ordered AuIn0.5Ga0.5Se2 [I-42m] by HSE06 -> volume 26 Å³ per atom
Sr4CuAu [P4/mmm] by PET-OMat-S (machine-learned potential) (remark: without LO-TO splitting) -> top optical phonon 114 cm⁻¹
Rb3ZnF6 [P-1] by PET-MAD-S 1.6 (machine-learned potential) -> shear modulus (Hill average) 13.41 GPa, Young's modulus (Hill average) 35.97 GPa, Poisson's ratio (Hill average) 0.342, longitudinal speed of sound in a polycrystal 3.734 km/s, transverse speed of sound in a polycrystal 1.831 km/s, elastic Debye temperature 233.2 K
CoPtSe4 [P2/m], uniaxial ε_[010] = +3%, ε⊥ = 0 by PBEsol -> density of states within about 0.2 eV of the Fermi level 0.342 states/eV per atom
SrGeV2O8 [C2/m] by r2SCAN (remark: doubtful) -> mean electron mass 2.93 electron masses
ordered Mg0.2Hg0.8Se0.4Te0.6 [I-4m2] by PBEsol -> volume 32 Å³ per atom
BaAu5 [F-43m] by HSE06 -> energy of formation -0.4 eV per atom
BaCa5Ga2O2 [I4/mmm] by r2SCAN+D4 -> density of states within about 0.4 eV of the Fermi level 0.423 states/eV per atom
Ba2Ag [R-3m] by r2SCAN -> theoretical band gap 0.0 eV
Sc6PdAuIn4 [I4/mmm] by SG4 -> energy of formation -0.6 eV per atom
ordered Mg0.2Cd0.8Se [I-4m2] by PBEsol -> energy of formation -0.7 eV per atom
Ba3Ti2S7 [I4/mmm], P = 0.5 GPa by HSE06 -> volume 24 Å³ per atom